fluorinated bixbyite In2O3(111), with 10.1 F per nm², recoil ejection of F from the surface, 5.52 eV F recoil perpendicular to and away from the surface, site 0.39 Å below the outermost atom, 2 F–In surface bonds, cell area 1.78 nm², 0 K, one run by r2SCAN molecular dynamics => peak restoring force on F 2.76 eV/Å, upward displacement of the F atom at maximum force 0.71 angstrom, θ_exit (from the surface normal, as the F comes clear) 18 deg, kinetic energy of F parallel to the surface at the moment of escape 0.08 eV, kinetic energy of the substrate when F clears the surface 0.45 eV, largest slab-atom displacement at the moment the ejected F comes clear 0.44 angstrom